r2SCAN+rVV10 predicts that C3H10Br3HgN (P21/c) has a shear modulus of 4.5 GPa, a Young's modulus of 12.0 GPa, a Poisson ratio of 0.32, a density of 3.37 g/cm³, a hydrostatic bulk modulus of 11.0 GPa and a universal anisotropy index of 0.67.
r2SCAN+rVV10 predicts that Cd4Te3S (Pmn21) has a shear modulus of 13.8 GPa, a Young's modulus of 37.6 GPa, a Poisson ratio of 0.37, a density of 5.62 g/cm³, a hydrostatic bulk modulus of 46.7 GPa and a universal anisotropy index of 0.27.